Simulation summary

| Crystal | Space group | Method | Bulk modulus [GPa] |
|---|---|---|---|
| Ga2TeSe | P3m1 | MACE-MPA-0+D3(BJ) (machine-learned potential) | 31 |
| InY3P3N | P4/mmm | SevenNet-0 (machine-learned potential) | 91 |
| Ge7C | P-43m | GFN1-xTB (tight binding) | 84 |
| SnSb2S2Te2 | R3m | optB88-vdW | 35 |
| PdPt4Co5 | P4/mmm | EAM (force field) | 225 |
| TiHfN2Cl2 | P2_1/m | PBE+D3(BJ) | 45 |
| AlSc5N6 | C2/m | PET-OMAD-S (machine-learned potential) | 205 |
| Al2In2As2SbP | Pm | PET-MAD-S 1.6+D3(BJ) (machine-learned potential) | 61 |